| Formula | Space group | Case | Method | Remark | Mean electron mass [electron masses] |
|---|---|---|---|---|---|
| monoclinic hafnium zirconium titanium sulfide (HfZr$_{2}$TiS$_{8}$) | Pm | sheet, N = 2 layers | r2SCAN+D3(BJ) | doubtful | 0.63 |
| Cu2ZrF8 | I422 | - | r2SCAN meta-GGA | - | 2.63 |
| trigonal CsNaLi$_{4}$Bi$_{2}$ intermetallic | P3m1 | - | TASK | - | 0.24 |
| tetragonal Ga$_{5}$As$_{4}$Sb | I-4 | - | r2SCAN+D3(BJ)-ATM | - | 0.04 |
| monoclinic CuInSTe | Cc | - | WC | doubtful: the gap is so narrow that the bands may be inverted | 0.05 |
| cubic MgTiIrGa intermetallic | F-43m | - | r2SCAN meta-GGA | doubtful | 1.30 |
| monoclinic WMo$_{4}$S$_{4}$Se$_{6}$ | Cm | - | r2SCAN meta-GGA | doubtful | 0.66 |
| rhombohedral zirconium sulfide (ZrS$_{2}$) | R-3m | - | r2SCAN+D3(BJ) | - | 0.58 |
| Sr5CaSeTe5 | Cm | - | DFT (PBEsol) | doubtful | 0.34 |
| monoclinic lead cadmium selenide (PbCd$_{3}$Se$_{4}$) | Cm | - | DFT (PBEsol) | - | 0.28 |
| monoclinic ReMoVSe$_{5}$Te | Cm | - | OFR2 | doubtful | 2.17 |
| monoclinic In$_{2}$Ga$_{3}$P$_{4}$As | Cm | - | r2SCAN meta-GGA | - | 0.09 |
| monoclinic Hf$_{2}$S$_{3}$Se | Pm | sheet, N = 4 layers | r2SCAN+D3(BJ) | - | 0.44 |
| hexagonal cadmium bromide (CdBr$_{2}$) | P6$_{3}$mc | sheet, number of layers: 1 | rVV10 | - | 0.36 |
| orthorhombic Sr$_{3}$GeO | Imma | - | r2SCAN meta-GGA | - | 0.14 |
| triclinic KHSe$_{3}$ | P-1 | - | r2SCAN meta-GGA | - | 0.32 |